Simulation summary

Q: What does DFT (r2SCAN) give for the Ru-Ni-Al compound Ru2NiAl3 (space group No. 164) (+4.5% (0001) biaxial strain, out-of-plane dimension fixed)?
A: The mean density of states in a window of roughly ±0.2 eV centred on EF is 0.242 states/eV per atom, the energy relative to the unstrained structure is 71.70 meV atom⁻¹ and the direction-averaged in-plane stress σip (positive for tension) is 18.01 GPa.